{"formula": "reaction Mo((CH3)3CN)2(N(CH3)2)2* → Mo((CH3)3CN)(N(CH3)2)2* + (CH3)3CN* on Mo(110) precovered with 3.4 N(CH3)2 per nm²", "case": "surface cell area 1.75 nm²", "xc": "rev-vdW-DF2", "breaking Mo-N bond distance at the TS [angstrom]": 3.46, "imaginary frequency of the transition state (magnitude, rigid slab) [1/cm]": 59, "net Bader charge on the adsorbate in the activated complex [e]": -1.36, "ZPVE correction to the forward barrier height [eV]": 0.17}